Computed values

compound; symmetry; method; result
NbNiIr2; P4/mmm; DFT (r2SCAN); "nearest-neighbour Nb–Ir distance 2.69 angstrom; nearest-neighbour Ni–Ir distance 2.69 angstrom"
Ca3Zn2In3; Cmcm, no. 63; DFT (r2SCAN); "nearest-neighbour Zn–In distance 2.70 angstrom; nearest-neighbour Ca–In distance 3.27 angstrom; nearest-neighbour Ca–Zn distance 3.27 angstrom"
FrNO2; P3_121, no. 152; DFT (r2SCAN); "nearest-neighbour N–O distance 1.26 angstrom; nearest-neighbour Fr–O distance 3.16 angstrom"
Ti2VB2; Immm, no. 71; DFT (r2SCAN); "smallest boron–boron separation d_min 1.78 angstrom; nearest-neighbour V–B distance 2.20 angstrom; nearest-neighbour Ti–B distance 2.37 angstrom"
PbCdSnBr6; P4_2nm, no. 102; r2SCAN+rVV10; "nearest-neighbour Cd–Br distance 2.77 angstrom; nearest-neighbour Sn–Br distance 2.95 angstrom; nearest-neighbour Pb–Br distance 3.00 angstrom"
Ba3Cr2PuO9; P-3m1, no. 164; r2SCAN+U; "nearest-neighbour Cr–O distance 1.98 angstrom; nearest-neighbour Pu–O distance 2.06 angstrom; nearest-neighbour Ba–O distance 2.77 angstrom"
Ir2Ga13; P-1, no. 2; DFT (r2SCAN); "nearest-neighbour Ir–Ga distance 2.46 angstrom; smallest gallium–gallium separation d_min 2.53 angstrom"
C12H6N18ORb2; C2/c, no. 15; r2SCAN+rVV10; "nearest-neighbour O–H distance 0.97 angstrom; nearest-neighbour N–H distance 1.04 angstrom; nearest-neighbour C–N distance 1.17 angstrom; nearest-neighbour Rb–O distance 2.84 angstrom"